Simulation summary

When monoclinic Ba5Bi2O2 in Cc, No. 9 is calculated with r²SCAN+rVV10, the formation energy from the elements is -1.94 eV/atom. We ran r2SCAN meta-GGA on tetragonal ScMo2O6 in P4_2/mnm, No. 136 and found that its formation energy from the elements is -2.55 eV/atom. When monoclinic RbKCO3 in C2/c, No. 15 is calculated with r2SCAN meta-GGA, the formation energy from the elements is -1.91 eV/atom. We ran r2SCAN meta-GGA on monoclinic TaNb3V4O20 in Pm, No. 6 and found that its formation energy from the elements is -2.75 eV/atom. When tongbaite (Cr3C2) is calculated with r2SCAN meta-GGA, the formation energy from the elements is 0.00 eV/atom. Experimentally, it has a formation enthalpy of -21.01 kcal/mol (orthorhombic). We ran HSE06 hybrid DFT on orthorhombic KY2CuS4 in Cmcm, No. 63 and found that its formation energy from the elements is -1.87 eV/atom. We ran r²SCAN+rVV10 on orthorhombic BaZn2O3 in Cmc2_1, No. 36 and found that its formation energy from the elements is -2.09 eV/atom. When cubic MnCu4Sn in F-43m, No. 216 is calculated with r2SCAN meta-GGA, the formation energy from the elements is -0.04 eV/atom. We ran r²SCAN+rVV10 on hexagonal InAlS3 in P6_1, No. 169 and found that its formation energy from the elements is -1.02 eV/atom. When tetragonal CaCu2Ga2 in I4/mmm, No. 139 is calculated with r2SCAN meta-GGA, the formation energy from the elements is -0.33 eV/atom. We ran r2SCAN meta-GGA on Sr3Rh8B6 in Fmmm and found that its formation energy from the elements is -0.63 eV/atom. We ran r2SCAN meta-GGA on orthorhombic Y5Ge6 in Cmmm, No. 65 and found that its formation energy from the elements is -0.86 eV/atom. We ran r2SCAN meta-GGA on calcite-type ZnCO3 and found that its formation energy from the elements is -1.57 eV/atom. In the lab, ZnCO3 (R-3c) shows a formation enthalpy of -1.6848 eV/atom (298.15 K). We ran r²SCAN+rVV10 on trigonal Bi4InSe7 in P-3m1, No. 164 and found that its formation energy from the elements is -0.44 eV/atom. We ran r²SCAN+rVV10 on Si3As4 in P-43m and found that its formation energy from the elements is -0.06 eV/atom. We ran r2SCAN meta-GGA on orthorhombic MgZr3 in Cmcm, No. 63 and found that its formation energy from the elements is 0.10 eV/atom. When monoclinic AgGaOS in P2_1/c, No. 14 is calculated with HSE06 hybrid DFT, the formation energy from the elements is -0.97 eV/atom. We ran r2SCAN meta-GGA on MgZn2BeO4 in Pmn21 and found that its formation energy from the elements is -2.25 eV/atom. When orthorhombic Y3AsSe2 in Immm, No. 71 is calculated with r2SCAN meta-GGA, the formation energy from the elements is -2.00 eV/atom. We ran r²SCAN+U on monoclinic NaCrP2O7 in C2, No. 5 and found that its formation energy from the elements is -2.50 eV/atom. We ran r2SCAN meta-GGA on CeTiGe3 in P63/mmc and found that its formation energy from the elements is -0.74 eV/atom. When rhombohedral ordered Hf0.5Zr0.5S in R-3m, No. 166 is calculated with r²SCAN+rVV10, the formation energy from the elements is -1.46 eV/atom. When orthorhombic Cu2SiS3 in Cmc2_1, No. 36 is calculated with B3LYP, the formation energy from the elements is -0.58 eV/atom. We ran r2SCAN meta-GGA on Ta2CN in P4/mmm and found that its formation energy from the elements is -0.84 eV/atom.